{"compound": "TiPo", "space_group": "P63/mmc", "method": "SOGGA", "N(E) within ~0.4 eV of E_F [states/eV per atom]": 0.990}